At the r²SCAN+rVV10 level, a neutral Sn-on-In antisite in Au4Ag5InSn2 (space group P3m1) (48-atom cell, from the pure elements) shows a formation enthalpy of 0.33 eV.
At the HSE06+D3(BJ) level, V_As× (site 1 of 3) in TeAs2 (space group P-3m1) (supercell of 63 atoms, under tellurium-rich conditions) (remark: doubtful: it includes the strain energy of another functional's geometry) shows a formation enthalpy of 1.30 eV.
At the rev-vdW-DF2 level, V_Mo× (site 3 of 3) in WMo3C4 (space group Pmn21) (32-atom supercell, referenced to the pure elements) (remark: doubtful: it includes the strain energy of another functional's geometry) shows a formation enthalpy of 6.08 eV.
According to r2SCAN meta-GGA, In_As× (site 2 of 3) in In6As5Sb (space group P-1) (24-atom supercell, referenced to the pure elements) (remark: doubtful: it includes the strain energy of another functional's geometry) has a formation enthalpy of 0.65 eV.
At the vdW-DF2 level, Sc_Hf× in ScHf3N2 (space group P-3m1) (36-atom supercell, referenced to the pure elements) (remark: doubtful: it includes the strain energy of another functional's geometry) shows a formation enthalpy of -0.11 eV.
At the PET-OMat-S (machine-learned potential) level, V_Na× in CsNa2Bi (space group R-3m) (32-atom supercell, referenced to the pure elements) shows a formation enthalpy of 0.83 eV.
According to TM, V_C× (next to 3 Si and 1 W) in WSi2C3 (space group P3m1) (24-atom supercell, referenced to the pure elements) has a formation enthalpy of 1.74 eV.
At the optB86b-vdW level, a neutral H vacancy (9-fold site) in BaTiH4 (space group R-3m) (42-atom cell, from the pure elements) (remark: doubtful: it includes the strain energy of another functional's geometry) shows a formation enthalpy of -0.40 eV.
At the WC level, V_Sn× (site 4 of 4) in Sn4GeSi9 (space group Cm) (42-atom supercell, referenced to the pure elements) (remark: doubtful: it includes the strain energy of another functional's geometry) shows a formation enthalpy of 1.42 eV.
According to DFT-LDA, V_As× (next to 4 Ga and 2 In) in In4Ga3As2Sb5 (space group P1) (28-atom supercell, referenced to the pure elements) (remark: doubtful: it includes the strain energy of another functional's geometry) has a formation enthalpy of 0.67 eV.
According to MACE-MPA-0 (machine-learned potential), Sr_Ba× in Ba4SrAu2O8 (space group I4/mmm) (30-atom supercell, referenced to the pure elements) has a formation enthalpy of -0.29 eV.
According to rev-vdW-DF2, V_Co× (14-fold site) in RuCo2Ni3Al6 (space group I4mm) (24-atom supercell, referenced to the pure elements) (remark: doubtful: it includes the strain energy of another functional's geometry) has a formation enthalpy of 0.92 eV.
At the r2SCAN meta-GGA level, a neutral Pd vacancy (4-fold site) in Pd2P (space group P31m) (27-atom cell, P-rich) shows a formation enthalpy of 0.07 eV.
At the HSE06 hybrid DFT level, Y_Mg× in Mg2YAg (space group Cmcm) (32-atom supercell, referenced to the pure elements) (remark: doubtful: it includes the strain energy of another functional's geometry) shows a formation enthalpy of 0.67 eV.
At the BEEF-vdW level, N_i× in Ba2Sr2Pd (space group P4/mmm) (30-atom supercell, referenced to the pure elements) (remark: doubtful: it includes the strain energy of another functional's geometry) shows a formation enthalpy of -1.14 eV.
At the r2SCAN meta-GGA level, V_Be× in RbBeCl3 (space group Cmc21) (30-atom supercell, referenced to the pure elements) shows a formation enthalpy of 5.70 eV.
At the PET-OMat-S (machine-learned potential) level, V_Te× (next to 1 Be) in BeCd2HgTe4 (space group Pmm2) (32-atom supercell, referenced to the pure elements) shows a formation enthalpy of 1.61 eV.
At the MACE-MPA-0 (machine-learned potential) level, a neutral Tl vacancy (6-fold site) in Tl5Te2Br (space group I4/mcm) (32-atom cell, from the pure elements) (remark: doubtful: a label or description may not fit the structure that was computed) shows a formation enthalpy of 0.63 eV.
At the HSE06 hybrid DFT level, V_Zr× (site 1 of 2) in Zr4AsN2S (space group P-6m2) (32-atom supercell, referenced to the pure elements) (remark: doubtful: it includes the strain energy of another functional's geometry) shows a formation enthalpy of 2.01 eV.
According to PET-OMAD-S (machine-learned potential), V_Cu× in Ba2Au3Cu (space group Fmmm) (36-atom supercell, referenced to the pure elements) has a formation enthalpy of -0.06 eV.
According to r2SCAN meta-GGA, a neutral In vacancy (site 3 of 6) in In6AlP6Sb (space group R3m) (42-atom cell, from the pure elements) has a formation enthalpy of 1.39 eV.
At the DFT (PBEsol) level, Ni_As× in Ca6NiAs2 (space group P-62m) (27-atom supercell, referenced to the pure elements) shows a formation enthalpy of 3.12 eV.
At the r2SCAN meta-GGA level, a neutral O vacancy (next to 4 Cu) in Cu5ZnO8 (space group F-43m) (28-atom cell, from the pure elements) shows a formation enthalpy of 1.13 eV.
At the BLYP level, V_Zn× (next to 4 Al and 8 Zn) in Zn7Al (space group C2/m) (supercell of 32 atoms, under aluminum-rich conditions) (remark: doubtful) shows a formation enthalpy of 0.11 eV.